DFT results

In4P3As in P3m1, (11-20) surface, 4.2 Å film | SOGGA | electron affinity: 3.53 eV